r²SCAN gives orthorhombic Al₂BiSbO₈ (Cmmm, No. 65) a mean atomic volume of 10.7 A^3/atom.

r²SCAN gives RuCuP (F-43m) (on the lattice of RuPdP) an average nearest-neighbour interatomic distance of 2.408 Å and a mean distance between the copper site and the 4 closest atoms of 2.408 Å.